Calculated properties

grossite CA2, substitutional nickel on the aluminum site (site 2 of 2), on 1 of 16 sublattice sites by PBEsol → calculated gap between filled and empty levels 0.878 eV
B-niobia in C2/c, no. 15, substitutional rhodium on the niobium site, on 1 of 8 sublattice sites by r2SCAN+D3(BJ) → calculated gap between filled and empty levels 0.754 eV
monoclinic barium bismuthate in C2/m, no. 12, substitutional yttrium on the barium site, on 1 of 6 sublattice sites by HSE06 → calculated gap between filled and empty levels 0.000 eV
juangodoyite Na₂CuC₂O₆, substitutional lead on the sodium site, on 1 of 8 sublattice sites by HSE06 → calculated gap between filled and empty levels 0.017 eV, net spin moment of the cell 3 μB, largest spin moment on one atom 0.744 μB